rev-vdW-DF2 predicts that AlBrI3 adsorbed on Al-terminated Al3Ti(110) has a minimum adsorbate–surface I–Al distance of 2.91 Å, an adsorbate Al–Br bond length of 2.27 Å and a longest Al-I bond length in the adsorbate of 2.62 Å.
rev-vdW-DF2 predicts that Al(CH3CH(CH2)CH3)3I adsorbed on Al-terminated θ-CuAl2(001) has a minimum adsorbate–surface I–Al distance of 2.77 Å, a longest Al-C bond length in the adsorbate of 2.05 Å, a max. C-C bond length (adsorbate) of 1.55 Å and an adsorbate Al–I bond length of 2.82 Å.